Simulation summary

LDA run on SnGeTe2 (R-3m), +1.6% biaxial strain in the (0001) plane finished: atomic volume = 28.5 Å3/atom
HSE06@PBE run on ZrF4 (Ccce), at 6 GPa finished: calculated E_gap = 8.38 eV